DFT (LDA) run on ordered Hf1.5Ti0.5Cu3 (space group Amm2) finished: magnetic moment = 0.00 μB per atom
rVV10 run on C16H28CuN2O2 (space group C2/c), -0.75% biaxial strain in the (100) plane finished: magnetic moment = 0.02 μB per atom
MS1 run on V2Co4PtGeSi4 (space group I4mm) finished: magnetic moment = 0.26 μB per atom
optB88-vdW run on WCo7 (space group Fm-3m), in the WCu7 lattice finished: magnetic moment = 1.03 μB per atom